Sc2GaAlO6 [R3], -3% biaxial strain in the (0001) plane by PBEsol (remark: doubtful) → hole effective mass (harmonic mean over directions) 4.133 m_0
gallium indium nitride (Ga₅InN₆) [P3m1, trigonal], under biaxial strain of -1% in the (0001) plane by PBE → hole effective mass (harmonic mean over directions) 0.486 m_0, strain-induced change in total energy 2.842 meV/atom, mean biaxial stress (tension positive) -3.699 GPa
MgHg4S5 [I-4] by r²SCAN → hole effective mass (harmonic mean over directions) 0.207 m_0
rubidium chloride (RbCl) [Pm3̄m, cubic], under biaxial strain of -1% in the (110) plane by PBEsol+SOC (remark: doubtful) → hole effective mass (harmonic mean over directions) 1.360 m_0